Calculated properties

## 4H-silicon carbide, silicon-site gold (Au$_\text{Si}$), 4H polytype, charge -2, spin 1/2, on the hexagonal site of Si, about Cs symmetry, nucleus: Au with 4 C at 2.14 to 2.17 Å, part of the defect and with the most spin
DD-PBE0 on HSE06 geometries results
remark: transition-metal guests' couplings missed their lab check; the orbital term is left out, and may be large
isotropic hyperfine parameter a for ¹⁹⁷Au: -54.5 MHz
axial hyperfine constant b of the ¹⁹⁷Au nucleus (where A∥ = a + 2b): 20.2 MHz

## a-In–Ga–Zn–O with cation ratio In:Ga:Zn = 2:1:1, O atom (neighbours Ga at 1.90 Å (which has 5 O), In at 2.05 Å (6 O), In at 2.07 Å (6 O)), defect-free, quenched sample 8, 1 eV broadening, energy scale calibrated to ZnO's measured peak
r²SCAN with half a core hole results
remark: such values missed their lab check; a learned potential made the glass
photon energy at which the O K-edge absorption cross section first reaches 0.25 Mb: 531.89 eV
center of gravity of the O K-edge absorption from 528 to 548 eV: 539.02 eV
E$_{peak}$ (O K-edge XAS, peak 1 of 2): 533.8 eV
hν at the 2nd of 2 O K-edge absorption maxima: 539.1 eV

## amorphous Al2O3 with 7.2 OH per nm², etch step *Al + *OH + HF(g) → *Al-F + H2O(g) (HF turning OH into H2O), 1.11 nm² cell
HSE06-D3(BJ)//r²SCAN+rVV10 results
remark: not checked against measurements; one patch of a glass that a learned potential made; other bonds change too; the surface is metastable, as it has a lower form
adsorption energy of the reactant in the initial state, negative when bound: -0.95 eV
reaction energy from the separated reactants to the separated products: -0.05 eV
ΔE$_{rxn}$ (separated reactants → adsorbed products, before desorption): -0.73 eV

## dimolybdenum carbide [Pbcn, #60], Si solute, rich limits set by the pure elements or spontaneous vacancies, ignoring other compounds
optB86b-vdW on r²SCAN geometries results
remark: the same calculation in r2SCAN missed its lab check
equilibrium E$_a$ for Mo-vacancy-assisted diffusion from the ground-state site, Mo-rich: 5.01 eV
equilibrium E$_a$ for Mo-vacancy-assisted diffusion from the ground-state site, C-rich: 4.73 eV

## ScI$_3$* → ScI$_2$* + I* on Sc-precovered Al/Sc-terminated Al$_3$Sc(111) (10.3 Sc/nm²), 1.16 nm² cell
harmonic transition-state theory on optB88-vdW//rev-vdW-DF2 results
remark: the same calculation in rev-vdW-DF2 missed its lab check on clean surfaces' barriers; an adsorbed state may be short-lived; it may split as it lands; the saddle has no imaginary mode on a rigid slab; may be too fast, as any rise to the separated fragments isn't counted
log10 of the forward rate constant in s⁻¹ at 200 °C: 11.2
log10 of the forward rate constant in s⁻¹ at 300 °C: 11.5
log10 of the forward rate constant in s⁻¹ at 400 °C: 11.7

## hexagonal lanthanum oxide, interstitial oxygen (O$_\text{i}$), net spin 1 μB at charge -1 and 0 μB at charge -2
HISS results
remark: one charge is never the lowest (negative U); the carrier changes its orbital on the way; the host also self-traps holes; from an extrapolated curve; such barriers missed their lab check, and real ones can be far lower
hole capture barrier E$_b$ (classical, CCD, initial charge state q = -2): 0.13 eV

## an extra La atom in densified amorphous SiO2, charge 0, mean over cells' lowest sites
DD-PBE0 on r²SCAN geometries results
remark: not checked against measurements; the glass is a bond-switching model; charge or spin leaves the guest in some cells
solution energy relative to an isolated La atom: -3.37 eV

## indium gallium oxide (amorphous, 3 In per 1 Ga), O atom (bonded to 2 In and 1 Ga; 3.14 Å from the defect) at interstitial H (charge +1; as a hydroxyl; nearest metals In at 2.6 Å, Ga at 2.6 Å, Ga at 2.7 Å, In at 2.9 Å and In at 2.9 Å)
LAK on r²SCAN geometries results
remark: such values missed their lab check; a learned potential made the glass
¹⁷O NMR quadrupolar coupling parameter C_Q: 5.30 MHz

## diamond cubic silicon [Fd$\bar{3}$m, #227], oxygen on a lattice site (O$_\text{Si}$), neutral, O relaxed off the site, like an interstitial beside a vacancy
r²SCAN + T-matrix results
remark: not checked against measurements
lowest phonon resonance frequency (sharp or broad resonance) in the scattering phase shifts: 2.2 THz

## the reaction Rh(CH2CHCH2)* → Rh* + CH2CHCH2* on Al/Rh-terminated RhAl(110) precovered with 3.0 Cl per nm², 1.01 nm² cell
harmonic transition-state theory on rev-vdW-DF2 results
remark: this method missed its lab check on clean surfaces' barriers; DFT didn't follow the whole path
log10 of the backward rate constant in site⁻¹ s⁻¹ at 300 °C and unit coverages: 5.7

## cubic yttrium oxide, yttrium-site copper (Cu$_\text{Y}$), on the Y site with 6 O neighbours at a mean 2.28 Å, net spin 1 μB at charge +1 and 2 μB at charge 0, in a metastable form at charge 0
DFT (r2SCAN) results
remark: a lower electronic state was found; the host also self-traps holes; such energies were too low in their lab check
E$_{abs}$ for hole photoemission to the valence band from q = +1 (vertical): 1.72 eV

## dissociation of adsorbed CH$_3$OH into adsorbed CH$_2$OH and H on Si/Ti-terminated C54 TiSi$_2$(131) (a < b < c setting)
rev-vdW-DF2 results
remark: this method missed its lab check; the barrier may be too low, as DFT didn't follow the whole path
forward activation barrier from the adsorbed reactant: 1.05 eV
transition-state energy referenced to the vapor-phase reactant: -0.27 eV

## gaseous Sn(vinyl)3, name: trivinyltin
G0W0@ωB97X-D3(BJ)//ωB97X-D3(BJ) results
remark: not checked against measurements
E$_B$ of occupied level 7 (numbered from the HOMO, degenerate levels grouped): 14.6 eV
E$_B$ of occupied level 8 (numbered from the HOMO, degenerate levels grouped): 15.5 eV
E$_B$ of occupied level 9 (numbered from the HOMO, degenerate levels grouped): 16.2 eV
E$_B$ of occupied level 10 (numbered from the HOMO, degenerate levels grouped): 18.7 eV
E$_B$ of occupied level 11 (numbered from the HOMO, degenerate levels grouped): 19.0 eV
E$_B$ of occupied level 12 (numbered from the HOMO, degenerate levels grouped): 23.9 eV

## Al$_7$BN$_8$ [Cm, #8], aluminum-site iridium (Ir$_\text{Al}$), an ordered alloy, on the 4b site with 4 N neighbours at a mean 1.90 Å
DFT (r2SCAN) results
Bader charge on Ir for defect charge state q = +3: 1.47 e
Bader charge on Ir for defect charge state q = +2: 1.27 e
Bader charge on Ir for defect charge state q = +1: 1.02 e
Bader charge on Ir for defect charge state q = -1: 0.34 e
Bader charge on Ir for defect charge state q = -2: -0.18 e
Bader charge on Ir for defect charge state q = -3: -0.69 e

## near-interface Si dangling bond with three C back-bonds at Al$_2$O$_3$/4H-SiC(0001), 0.9 Å into the 4H-SiC from interface 1, the Si face, (0001), of 4H-SiC against Al2O3, total charge -1, reaction: among the atoms of Si-H + H in a bond of the channel, a step that breaks C-H, Si-H, O-Al and Al-O and forms Si-C, Si-H, O-Al, Al-O, Al-H, Al-O, O-Al and Al-H
DFT (r2SCAN) results
remark: one path at one site in one model; not checked against measurements
reaction energy ΔE$_r$ (E$_{FS}$ − E$_{IS}$): -2.51 eV

## indium phosphide [F$\bar{4}$3m, #216], ordered Si-for-P substitution (1 per 8 P sites), neutral In8P7Si cell of symmetry F-43m
DFT (r2SCAN) results
remark: good to about 1 Å³
volume difference from the pure host crystal per silicon atom: 4.0 Å^3

## Si(OH)$_3$-F + H$_3$O⁺(aq) (acid hydrolysis, Si–F cleavage), 6 further explicit waters, etchant at 1 mol/L, associative path
r²SCAN-D4/SMD//B3LYP-D4 results
remark: this method missed its lab check; probably too high, as the hydronium must stay beside the bond
Gibbs energy change ΔG for forming the prereaction complex from the separated reactants at 25 °C: 12.7 kJ mol⁻¹
ΔG of TS1 for Si-O bond formation at 25 °C with respect to the separate reactants: 45.5 kJ mol⁻¹
ΔG(INT1, adduct) at 25 °C relative to separated reactants: 31.2 kJ mol⁻¹
ΔG(IM2) relative to isolated reactants (adduct, T = 25 °C): 42.1 kJ mol⁻¹
G$_{rel}$ of TS3 (breaking Si···F bond, 2 H transfers, zero at separated reactants, 25 °C): 64.7 kJ mol⁻¹
G$_{rel}$ of the product complex (25 °C, reference: infinitely separated reactants): 35.7 kJ mol⁻¹

## the reaction RuCl4* → RuCl3* + Cl* on Ru(0001) precovered with 9.8 O per nm², 1.02 nm² cell
harmonic transition-state theory on optB88-vdW//rev-vdW-DF2 results
remark: the same calculation in rev-vdW-DF2 missed its lab check on clean surfaces' barriers; may be too fast, as any rise to the separated fragments isn't counted
log10 of the forward rate constant in s⁻¹ at 200 °C: 8.8
log10 of the forward rate constant in s⁻¹ at 300 °C: 9.6
log10 of the forward rate constant in s⁻¹ at 400 °C: 10.2
log₁₀ of the reaction probability per gas-surface collision at 300 °C, without blocking by the layer: 0.0

## gallium zinc oxide (amorphous, 5 Ga per 1 Zn), O atom (bonded to 2 Ga and 2 Zn; 3.83 Å from the defect) at an O vacancy holding one H (charge +1; as H on metal; the missing O was bonded to 3 Ga; nearest metals Ga at 1.6 Å, Ga at 1.9 Å, Ga at 3.0 Å, Ga at 3.2 Å and Ga at 3.6 Å)
DFT (r2SCAN) results
remark: such values missed their lab check; a learned potential made the glass; includes a lasting rearrangement of the glass
¹⁷O NMR quadrupolar coupling parameter C_Q: 4.24 MHz
electric field gradient asymmetry parameter: 0.85

## amorphous In-Ga oxide (In:Ga = 2:1), O atom (bonded to 3 In and 1 Ga at 1.89 to 2.41 Å), defect-free, quenched sample 3
LAK on r²SCAN geometries results
remark: such values missed their lab check; a learned potential made the glass
¹⁷O NMR quadrupolar coupling parameter C_Q: 2.79 MHz

## a-In–Ga–Zn–O with cation ratio In:Ga:Zn = 1:2:1, Ga atom (bonded to 3 O; to 4 O without the defect; 2.86 Å from the defect) at interstitial H (charge -1; as a hydroxyl; nearest metals Zn at 2.5 Å, Zn at 2.5 Å, Ga at 2.6 Å, Ga at 2.6 Å and Ga at 2.9 Å)
HSE06 on r²SCAN geometries results
remark: such values missed their lab check; a learned potential made the glass; metals trap two of the electrons, and in HSE06 such forms are almost never as stable as charge +1; includes a lasting rearrangement of the glass; the sign means little, as η is near 1
C_Q (e²qQ/h) of ⁷¹Ga: -16.9 MHz

## InGaZnO$_4$ in a low-density amorphous state at 4.75 g/cm³, O atom (bonded to 1 In, 1 Ga and 1 Zn; 2.98 Å from the defect) at an O vacancy holding two H (charge 0; as two H on metals; the missing O was bonded to 1 In and 3 Zn; nearest metals Zn at 1.8 Å, In at 1.9 Å, Zn at 2.0 Å, Zn at 3.2 Å and Zn at 3.2 Å)
LAK on r²SCAN geometries results
remark: such values missed their lab check; a learned potential made the glass; includes a lasting rearrangement of the glass
¹⁷O NMR quadrupolar coupling parameter C_Q: 3.89 MHz

## SiCl$_4$* → SiCl$_3$* + Cl* on Ru/Si-terminated CsCl-type RuSi(110) with 12.3 F/nm² preadsorbed, 0.97 nm² cell
harmonic transition-state theory on RPBE//rev-vdW-DF2 results
remark: the layer has a lower arrangement that the search missed; the surface itself rearranges; counts from the reactant's rearranged layer; the top may be too high, as its layer is in a higher form than the reactant's; may include a further rebuilding of the surface; only an estimate, as no saddle converged; DFT didn't follow the whole path
log₁₀ of the reaction probability per gas-surface collision at 300 °C, without blocking by the layer: -53.8

## wurtzite zinc oxide [P6$_3$mc, #186], complex of zinc-site gallium and zinc-site copper (Ga$_\text{Zn}$–Cu$_\text{Zn}$), in its lowest form at each charge
HSEsol results
remark: not checked against measurements
relaxation volume of the defect with charge +1, electron chemical potential at the VBM: 0.7 Å^3
Ω$_{rel}$ for q = +1 with E$_F$ at the conduction-band minimum: 3.1 Å^3
biaxial strain coefficient of the formation energy ((001) plane, tensile strain positive) in charge state +1, Fermi energy at the valence-band maximum: -50 meV/%
minimum ∂E$_{form}$/∂ε over orientations, uniaxial tension along [100] with lateral relaxation, charge state +1, Fermi level at E$_v$: -27 meV/%
upper limit over orientations of the formation energy vs. tensile strain slope, uniaxial stress along [100], charge +1, Fermi energy at the valence band edge: -6 meV/%

## reaction Co(acac)2(g) + 3 HCHO(g) → Co(s) + 3 C2H2(g) + 7 CO(g) + 7 H2(g), acac: acetylacetonate
ωB97M(2) with measured sublimation enthalpies results
remark: the same calculation in ωB97M-V missed its lab check
ΔH$_{rxn}$(298 K): 10.75 eV

## wz-GaN with a cation-site In concentration of 8.33%, (0001) film at +3% biaxial strain, one quasi-random Ga44In4N48 cell, lowest unconstrained path found for polarization reversal in 48 formula units
HSE06 on r²SCAN+rVV10 geometries results
computed bandgap energy (at the transition state): 2.52 eV

## isolated Fe adatom at the A-type step (square microfacet) of Hf(0001)
transition-state theory on r²SCAN+rVV10 with PBEsol's prefactor results
remark: this method missed its lab check on barriers; functionals disagree on its spin; the slab's magnetism may be an artefact
hopping rate per path along the step edge, at its foot, at 25 °C: 1700 s⁻¹
hopping rate per path along the step edge, at its foot, at 100 °C: 130000 s⁻¹
hopping rate per path along the step edge, at its foot, at 250 °C: 1.9e+07 s⁻¹
hopping rate per path along the step edge, at its foot, at 400 °C: 3.1e+08 s⁻¹

## aqueous [Pt(C$_2$H$_8$N$_2$)(OH)(H$_2$O)]⁺ ion, square planar, singlet, ligand bound by 2 amine N; ligand, in any protonation state: ethylenediamine
B3LYP-D4/C-PCM with no outer waters results
minimum Pt–N_amine distance: 2.030 Å
longest Pt–amine N bond length: 2.078 Å
Pt–OH bond length: 2.016 Å
distance between platinum and the coordinated water oxygen: 2.101 Å

## BN [F-43m], Mg on B's site next to interstitial H, charge 0, atom: N with 1 H at 0.99 Å, 3 B at 1.59 to 1.60 Å and 1 Mg at 1.84 Å, 1.0 Å from the defect
DFT (r2SCAN) results
ground-state Bader charge of N: -2.07 e
N Bader charge variation ΔQ with respect to the perfect lattice: 0.12 e

## clean W(110), C atom (bonded to H, 2 C and Ru; one of 5 alike) of intact adsorbed RuCpEt(CO)2, coverage 0.88 per nm²
r²SCAN ΔSCF on r²SCAN+rVV10 geometries results
remark: its lab check passed, but had no case like this; a charge-transfer final state, so the main line may lie higher
BE(C 1s) relative to the Fermi edge with single-line experimental calibration: 284.90 eV

## α-cristobalite SiO2(101) with 4.9 single silanols per nm², band of the torsion of OH bonded to Sn (one mode per cell) at the reacting site before the step Sn-O-H* + HfCl4 → Sn-O-HfCl3* + HCl (earlier: SnCl4 binds at O-H and loses Cl as HCl, then H2O replaces the grafted group's Cl with OH, releasing HCl (three times)), 1.6 nm² cell
r²SCAN+rVV10 results
remark: less sure, as it couples to atoms that were held
contrib. of named motion to band: 74 %

## IrO$_2$ on Ir(100)
detailed balance with unit sticking on rev-vdW-DF2 results
remark: this method missed its lab check on binding energies
lg(k$_{des}$/s⁻¹) at T = 200 °C: -34.2
lg(k$_{des}$/s⁻¹) at T = 300 °C: -25.2
lg(k$_{des}$/s⁻¹) at T = 400 °C: -18.8